First-principles data

r²SCAN+rVV10 shifted to the HSE06 gap run on TlCaSBr (space group No. 160) finished: refractive index for 589 nm light polarised normal to the c axis = 2.33, refractive index nc at 589 nm = 2.36